First-principles data

tin(II) oxysulfate in P-421c / r2SCAN / ⟨q_Bader⟩(Sn): 1.49 e / ⟨q_Bader⟩(S): 4.06 e / ⟨q_Bader⟩(O): -1.41 e
C12H44N4O16P4 in P-1 / r2SCAN+rVV10 / ⟨q_Bader⟩(C): 0.25 e / ⟨q_Bader⟩(H): 0.23 e / ⟨q_Bader⟩(P): 3.85 e / ⟨q_Bader⟩(O): -1.49 e / ⟨q_Bader⟩(N): -1.10 e
(C3H5ON2)(NO3) in Cc / r2SCAN+rVV10 / ⟨q_Bader⟩(C): 0.64 e / ⟨q_Bader⟩(H): 0.36 e / ⟨q_Bader⟩(O): -0.61 e / ⟨q_Bader⟩(N): -0.42 e
Pt2BaGe in Pnma / r2SCAN / ⟨q_Bader⟩(Ba): 1.34 e / ⟨q_Bader⟩(Pt): -0.93 e / ⟨q_Bader⟩(Ge): 0.51 e